* low-density a-InGaZnO4 model with ρ = 5.24 g·cm⁻³, In atom (neighbours O at 2.02, 2.11, 2.11 and 2.19 Å; nearest metal Ga at 3.12 Å; 1.82 Å from the defect) at an O vacancy holding one H (charge 0; as H on metal; the missing O was bonded to 2 In and 1 Zn; nearest metals In at 1.8 Å, In at 1.9 Å, Zn at 2.2 Å, Zn at 2.5 Å and In at 3.5 Å): LAK on r²SCAN geometries (remark: a learned potential made the glass; this form is never the stable one in HSE06) site-projected s spin magnetisation (PAW sphere) 0.017 electrons, α minus β p-electron population in the atom's PAW sphere 0.036 electrons, nd↑ − nd↓ in the atom's PAW sphere 0.011 electrons